Calculated properties

r2SCAN meta-GGA predicts that Hf6MnP2 [P-62m] has a principal EFG component Vzz at the Mn site of 3.19 ×10²¹ V/m², an electric field gradient asymmetry η at the manganese nucleus of 0.02, a modulus of the manganese nuclear quadrupole coupling e²Qq/h of 25.4 MHz, a position of the highest-frequency peak in the manganese NQR spectrum of 7.62 MHz, a principal EFG component Vzz at the P site of -0.30 ×10²¹ V/m² and an electric field gradient asymmetry η at the phosphorus nucleus of 0.17.
r2SCAN+rVV10 gives C6H2KN3O7 [P2_1/m] a principal EFG component Vzz at the K site of 1.69 ×10²¹ V/m², an electric field gradient asymmetry η at the potassium nucleus of 0.19, a modulus of the potassium nuclear quadrupole coupling e²Qq/h of 2.46 MHz, a position of the highest-frequency peak in the potassium NQR spectrum of 1.24 MHz, a principal EFG component Vzz at the H site of 2.76 ×10²¹ V/m² and an electric field gradient asymmetry η at the hydrogen nucleus of 0.01.
r2SCAN meta-GGA predicts that ordered Rb0.5Na0.5SH [I4/m] has a principal EFG component Vzz at the Rb site of 1.28 ×10²¹ V/m², an electric field gradient asymmetry η at the rubidium nucleus of 0.00, a modulus of the rubidium nuclear quadrupole coupling e²Qq/h of 4.14 MHz, a position of the highest-frequency peak in the rubidium NQR spectrum of 2.07 MHz, a principal EFG component Vzz at the Na site of -0.60 ×10²¹ V/m² and an electric field gradient asymmetry η at the sodium nucleus of 0.00.
r2SCAN meta-GGA gives TiV8 [I4/mmm] a principal EFG component Vzz at the Ti site of -4.83 ×10²¹ V/m², an electric field gradient asymmetry η at the titanium nucleus of 0.70, a modulus of the titanium nuclear quadrupole coupling e²Qq/h of 28.9 MHz and a position of the highest-frequency peak in the titanium NQR spectrum of 5.86 MHz.
r2SCAN+U predicts that Li6NiBr8 [Fm-3m] has a principal EFG component Vzz at the Li site of 0.00 ×10²¹ V/m², a principal EFG component Vzz at the Ni site of -0.024 ×10²¹ V/m², an electric field gradient asymmetry η at the nickel nucleus of 0.00, a modulus of the nickel nuclear quadrupole coupling e²Qq/h of 0.094 MHz and a position of the highest-frequency peak in the nickel NQR spectrum of 0.047 MHz.
r2SCAN+U predicts that Sr3ZrV2O9 [C2] has a principal EFG component Vzz at the Zr site of -2.02 ×10²¹ V/m², an electric field gradient asymmetry η at the zirconium nucleus of 0.89, a modulus of the zirconium nuclear quadrupole coupling e²Qq/h of 8.61 MHz, a position of the highest-frequency peak in the zirconium NQR spectrum of 2.32 MHz, a principal EFG component Vzz at the V site of 3.00 ×10²¹ V/m² and an electric field gradient asymmetry η at the vanadium nucleus of 0.98.
r2SCAN meta-GGA predicts that Hf3Sn [P63/mmc] has a principal EFG component Vzz at the Hf site of -15.4 ×10²¹ V/m², an electric field gradient asymmetry η at the hafnium nucleus of 0.56, a modulus of the hafnium nuclear quadrupole coupling e²Qq/h of 1254 MHz, a position of the highest-frequency peak in the hafnium NQR spectrum of 260 MHz, a principal EFG component Vzz at the Sn site of -2.50 ×10²¹ V/m² and an electric field gradient asymmetry η at the tin nucleus of 0.00.
r2SCAN+rVV10 predicts that Ag5InCl12 [P-1] has a principal EFG component Vzz at the In site of 7.33 ×10²¹ V/m², an electric field gradient asymmetry η at the indium nucleus of 0.10, a modulus of the indium nuclear quadrupole coupling e²Qq/h of 137 MHz and a position of the highest-frequency peak in the indium NQR spectrum of 22.8 MHz.
r2SCAN+rVV10 gives KCdBr2F [P2_1/m] a principal EFG component Vzz at the K site of 1.56 ×10²¹ V/m², an electric field gradient asymmetry η at the potassium nucleus of 0.50, a modulus of the potassium nuclear quadrupole coupling e²Qq/h of 2.27 MHz, a position of the highest-frequency peak in the potassium NQR spectrum of 1.18 MHz, a principal EFG component Vzz at the Cd site of -6.83 ×10²¹ V/m² and an electric field gradient asymmetry η at the cadmium nucleus of 0.34.
r2SCAN+rVV10 gives PaO2Br [Cmcm] a principal EFG component Vzz at the Pa site of 35.8 ×10²¹ V/m², an electric field gradient asymmetry η at the protactinium nucleus of 0.19, a principal EFG component Vzz at the Br site of -10.9 ×10²¹ V/m², an electric field gradient asymmetry η at the bromine nucleus of 0.29, a modulus of the bromine nuclear quadrupole coupling e²Qq/h of 81.5 MHz and a position of the highest-frequency peak in the bromine NQR spectrum of 41.3 MHz.
r2SCAN meta-GGA gives Cu2MnGeSe4 [Pmn2_1] a principal EFG component Vzz at the Cu site of -1.66 ×10²¹ V/m², an electric field gradient asymmetry η at the copper nucleus of 0.64, a modulus of the copper nuclear quadrupole coupling e²Qq/h of 8.81 MHz, a position of the highest-frequency peak in the copper NQR spectrum of 4.70 MHz, a principal EFG component Vzz at the Mn site of 1.16 ×10²¹ V/m² and an electric field gradient asymmetry η at the manganese nucleus of 0.20.
r2SCAN meta-GGA gives SrAgAl3 [I4mm] a principal EFG component Vzz at the Sr site of 3.12 ×10²¹ V/m², an electric field gradient asymmetry η at the strontium nucleus of 0.00, a modulus of the strontium nuclear quadrupole coupling e²Qq/h of 23.0 MHz, a position of the highest-frequency peak in the strontium NQR spectrum of 3.84 MHz, a principal EFG component Vzz at the Ag site of -4.20 ×10²¹ V/m² and an electric field gradient asymmetry η at the silver nucleus of 0.00.
r2SCAN meta-GGA predicts that Zr2Ni6Ge [P-3m1] has a principal EFG component Vzz at the Zr site of -0.46 ×10²¹ V/m², an electric field gradient asymmetry η at the zirconium nucleus of 0.00, a modulus of the zirconium nuclear quadrupole coupling e²Qq/h of 1.95 MHz, a position of the highest-frequency peak in the zirconium NQR spectrum of 0.585 MHz, a principal EFG component Vzz at the Ni site of -2.52 ×10²¹ V/m² and an electric field gradient asymmetry η at the nickel nucleus of 0.75.
r2SCAN meta-GGA predicts that Hf2MoIr [P4/mmm] has a principal EFG component Vzz at the Hf site of 1.83 ×10²¹ V/m², an electric field gradient asymmetry η at the hafnium nucleus of 0.00, a modulus of the hafnium nuclear quadrupole coupling e²Qq/h of 149 MHz, a position of the highest-frequency peak in the hafnium NQR spectrum of 32.0 MHz, a principal EFG component Vzz at the Mo site of 9.28 ×10²¹ V/m² and an electric field gradient asymmetry η at the molybdenum nucleus of 0.00.
r2SCAN meta-GGA predicts that CaAlF5 [Immm] has a principal EFG component Vzz at the Ca site of 3.77 ×10²¹ V/m², an electric field gradient asymmetry η at the calcium nucleus of 0.59, a modulus of the calcium nuclear quadrupole coupling e²Qq/h of 3.72 MHz, a position of the highest-frequency peak in the calcium NQR spectrum of 0.768 MHz, a principal EFG component Vzz at the Al site of -1.99 ×10²¹ V/m² and an electric field gradient asymmetry η at the aluminum nucleus of 0.72.
r2SCAN+U gives MgNiO2 [R-3m] a principal EFG component Vzz at the Mg site of 0.172 ×10²¹ V/m², an electric field gradient asymmetry η at the magnesium nucleus of 0.00, a modulus of the magnesium nuclear quadrupole coupling e²Qq/h of 0.826 MHz, a position of the highest-frequency peak in the magnesium NQR spectrum of 0.248 MHz, a principal EFG component Vzz at the Ni site of 0.103 ×10²¹ V/m² and an electric field gradient asymmetry η at the nickel nucleus of 0.00.
r2SCAN+rVV10 gives Cs2AgI [Cmcm] a principal EFG component Vzz at the Ag site of 8.63 ×10²¹ V/m², an electric field gradient asymmetry η at the silver nucleus of 0.72, a principal EFG component Vzz at the I site of -0.86 ×10²¹ V/m², an electric field gradient asymmetry η at the iodine nucleus of 0.53, a modulus of the iodine nuclear quadrupole coupling e²Qq/h of 14.3 MHz and a position of the highest-frequency peak in the iodine NQR spectrum of 4.08 MHz.
r2SCAN meta-GGA predicts that AgGaAl [P3m1] has a principal EFG component Vzz at the Al site of -1.31 ×10²¹ V/m², an electric field gradient asymmetry η at the aluminum nucleus of 0.00, a modulus of the aluminum nuclear quadrupole coupling e²Qq/h of 4.63 MHz and a position of the highest-frequency peak in the aluminum NQR spectrum of 1.39 MHz.
r2SCAN meta-GGA gives HoPtAs [P63/mmc] a principal EFG component Vzz at the As site of -9.44 ×10²¹ V/m², an electric field gradient asymmetry η at the arsenic nucleus of 0.00, a modulus of the arsenic nuclear quadrupole coupling e²Qq/h of 71.0 MHz and a position of the highest-frequency peak in the arsenic NQR spectrum of 35.5 MHz.
r2SCAN+rVV10 gives La8Si3Te4S [R-3m] a principal EFG component Vzz at the Si site of 0.37 ×10²¹ V/m², an electric field gradient asymmetry η at the silicon nucleus of 0.65, a principal EFG component Vzz at the S site of 0.43 ×10²¹ V/m², an electric field gradient asymmetry η at the sulfur nucleus of 0.00, a modulus of the sulfur nuclear quadrupole coupling e²Qq/h of 0.728 MHz and a position of the highest-frequency peak in the sulfur NQR spectrum of 0.364 MHz.
r2SCAN+rVV10 predicts that Y4SbSe3 [Cmmm] has a principal EFG component Vzz at the Sb site of 0.80 ×10²¹ V/m², an electric field gradient asymmetry η at the antimony nucleus of 0.86, a modulus of the antimony nuclear quadrupole coupling e²Qq/h of 10.5 MHz and a position of the highest-frequency peak in the antimony NQR spectrum of 2.84 MHz.
r2SCAN meta-GGA predicts that CeNi4Si [Cmmm] has a principal EFG component Vzz at the Si site of 1.25 ×10²¹ V/m² and an electric field gradient asymmetry η at the silicon nucleus of 0.25.
r2SCAN meta-GGA gives MgPtAl [Pnma] a principal EFG component Vzz at the Mg site of 0.79 ×10²¹ V/m², an electric field gradient asymmetry η at the magnesium nucleus of 0.35, a modulus of the magnesium nuclear quadrupole coupling e²Qq/h of 3.80 MHz, a position of the highest-frequency peak in the magnesium NQR spectrum of 1.11 MHz, a principal EFG component Vzz at the Al site of -1.25 ×10²¹ V/m² and an electric field gradient asymmetry η at the aluminum nucleus of 0.64.
r2SCAN meta-GGA gives La2AgAl [Pmm2] a principal EFG component Vzz at the Ag site of 5.64 ×10²¹ V/m², an electric field gradient asymmetry η at the silver nucleus of 0.15, a principal EFG component Vzz at the Al site of 1.31 ×10²¹ V/m², an electric field gradient asymmetry η at the aluminum nucleus of 0.31, a modulus of the aluminum nuclear quadrupole coupling e²Qq/h of 4.64 MHz and a position of the highest-frequency peak in the aluminum NQR spectrum of 1.37 MHz.